Within GW (G₀W₀@HSE06), CuNCO (P21/m) (-1.5% biaxial strain in the (001) plane) is found to have a theoretical lowest direct bandgap of 4.995 eV. Within GGA-PBEsol, rhombohedral Hg4 Mg3 S1 Te6 (R3m) is found to have a formation energy per atom of -0.46 eV per atom. Within N12, trigonal copper chromium gallium oxide (Cu2CrGaO4) (P-3m1) (magnetic configuration: parallel) (remark: doubtful: the cell isn't fully relaxed) is found to have an atomic volume of 10.8 Å3/atom. tetragonal intermetallic Zr2Mn (I4/mmm) was studied in MACE-MPA-0 (machine-learned potential), where its formation energy per atom equals -0.04 eV per atom. Within TASK, orthorhombic Ag2 Ge1 S1 Te2 (Cmc2_1) is found to have a conduction-band effective mass of 0.14 m₀. Within GGA-PBEsol, hexagonal intermetallic Nb2RuAg3 (P6_3/mmc) is found to have a formation energy per atom of 0.48 eV per atom. Within HSE12, monoclinic intermetallic La3Cu2Cd4 (C2/m) is found to have a DOS near EF (about ±0.2 eV) of 0.591 states/eV per atom. Within r2SCAN meta-GGA, trigonal Pd1 Se1 Sn1 Te3 (P3m1) (under biaxial strain of -0.75% in the (0001) plane) is found to have an ε⊥ (normal to the (0001) plane) of 1.238 %.